Calculated properties

orthorhombic CeNiAl2 (No. 63) / PET-OMat, quasi-harmonic to first order (on a structure that the potential relaxed and DFT didn't) / direction-averaged linear CTE at 300 K (MLIP) 8.1 ×10⁻⁶ K⁻¹ / average Grüneisen parameter at 300 K from a machine-learning potential 0.79 / linear thermal expansion coefficient along the a axis at 300 K from a machine-learning potential 10.8 ×10⁻⁶ K⁻¹ / linear thermal expansivity parallel to b at T = 300 K (machine-learned force field) -10.6 ×10⁻⁶ K⁻¹ / thermal expansion coefficient along the c axis at 300 K from a machine-learned potential 24.2 ×10⁻⁶ K⁻¹